substrate-free HfO₂ film with a thickness of 8 cation layers, cut parallel to the (101) plane of the polar Pca21 crystal, top and bottom surfaces each with 5 adsorbed H₂O per 36 Å² cell, polar direction c / r2SCAN+rVV10 (remark: not checked against measurements; includes the effect of the field from its faces' net charge; it may have no barrier to the lower form; only metastable) / excess stress per face along the cell's 5.01 Å edge (positive if tensile): -2.02 N/m / excess stress per face perpendicular to the cell's 5.01 Å edge (positive if tensile): -1.09 N/m / magnitude of the shear excess stress per face along the cell's 5.01 Å edge: 0.62 N/m